DFT results

compound & space group & case & method & substitution energy [eV] \\
\hline
Pt2AgB & #11 & Zn_{Ag}, 1/8 substitution & HSE & -0.69 \\